First-principles data

Calculations on CF adsorbed on the Ru(0001) surface precovered with 5.9 × 10^14 I atoms/cm² (lateral cell area: 1.02 nm²) with rev-vdW-DF2 yield a shortest bond from adsorbate C to surface Ru of 1.98 Å and a C-F bond length within the adsorbate of 1.36 Å.

With rev-vdW-DF2, we obtain for cyclo-C(CHCH)CHCHCHCH_ads at the Al/Ru-terminated RuAl(110) surface a shortest bond from adsorbate C to surface Ru of 2.08 Å, a shortest bond from adsorbate C to surface Al of 2.27 Å and a longest C-C bond length within the adsorbate of 1.50 Å.